BiRhO3(010) (Cmcm, orthorhombic)
functional: r2SCAN
E_vac − EF: 4.06 eV

YIn7O12 (R3, rhombohedral)
functional: r2SCAN
mass density: 6.94 g/cm³
energy relative to competing phases: 33 meV atom⁻¹
atomisation energy per atom: 4.82 eV/atom

FeNi2Zn (P4/mmm, tetragonal)
functional: r2SCAN
net magnetic moment μ: 1.03 μB per atom

Ca3B2P4 (C2/c, monoclinic)
functional: r2SCAN
formation energy from the elements: -0.76 eV/atom